InAl2NSb2 [No. 44] | PET-MAD-S 1.6 (machine-learned potential) | E_f -0.30 eV/atom
Ta2VB4 [No. 71] | GGA-PBEsol | E_f -0.80 eV/atom
BaYAgSe3 [Cmcm] | r2SCAN+D3(BJ) | E_f -1.83 eV/atom
KTlH2F4 [No. 97] | mBEEF | E_f -2.11 eV/atom
Co4Al3Ge [P4/mmm] | HSE (remark: doubtful) | E_f -0.37 eV/atom
Cu2In2Sn [No. 164] | rSCAN (remark: doubtful: it includes the strain energy of another functional's geometry) | E_f 0.09 eV/atom
CdHg3Sn4Se4 [No. 156] | HSE | E_f -0.20 eV/atom
ZrPt2S3Se3 [No. 156] | DFT-LDA (remark: doubtful: it includes the strain energy of another functional's geometry) | E_f -0.80 eV/atom
Ca3La2 [R-3m] | r²SCAN | E_f 0.02 eV/atom
ZnCdGa4O8 [No. 12] | r2SCAN+D3(BJ) | E_f -1.87 eV/atom
Tl2PdHgBr6 [No. 12] | r2SCAN+SOC | E_f -0.77 eV/atom
PtNiCu2Al4 [No. 47] | WC (remark: doubtful: it includes the strain energy of another functional's geometry) | E_f -0.52 eV/atom